First-principles data

non-crystalline SiO2 with 4.1 surface OH groups per square nanometer, reaction O-H* + Ge2H6 → O-GeH2(GeH3)* + H2, slab cell with a surface area of 1.45 nm² by rev-vdW-DF2//r2SCAN+rVV10 (remark: r2SCAN+rVV10 missed its lab check on barriers; one patch of a glass that a learned potential made; the slab has a lower form) → activation barrier (from the adsorbed state) 1.64 eV, transition-state energy (relative to the separated reactants) 1.11 eV
clean Cu(111) surface, reaction C6H9* + H2 → hexyne + H* at a full inhibitor layer of 3-hexyne (bound by hexyne → C6H9* + ½ H2; 2.7 per nm²), slab cell with a surface area of 1.48 nm² by r2SCAN+rVV10 (remark: this method missed its lab check on layers' densities and losses; a higher saddle may lie on the way) → activation barrier (from the adsorbed state) 0.62 eV, transition-state energy (relative to the separated reactants) 0.56 eV
Al2O3 with an amorphous structure, reaction Al-O + H2S → Al-SH + H-O of one molecule with one Al-O bond, a single typical 1.75 Å bond between the attacked Al (bound to 4 O) and the leaving O (bound to 3 Al, angles to the bond 123° and 132°) by rev-vdW-DF2 on r2SCAN+rVV10 geometries (remark: barely checked against measurements; a learned potential made the glass; other bonds change too; probably about 0.2 eV too low, to judge by coupled cluster on molecules; the search is unsure in glasses with a metal; includes the molecule's move from another atom, where it may react more easily; the attacked bond doesn't fully break) → activation barrier (from the molecule's lowest state beside the bond) 2.08 eV
non-crystalline HfO2 with 6.7 surface OH per nm², reaction O-H* + ZrCl4 → O-ZrCl3* + HCl (first ligand exchange), lateral cell area of 1.19 nm² by HSE06-D3(BJ)//r2SCAN+rVV10 (remark: r2SCAN+rVV10 missed its lab check on barriers; one patch of a glass that a learned potential made; the saddle may be that of another motion) → activation barrier (from the adsorbed state) 1.26 eV, transition-state energy (relative to the separated reactants) -1.68 eV, reverse barrier (from the adsorbed products) 0.01 eV, overall barrier (largest rise from any state to a later one, desorption included) 1.29 eV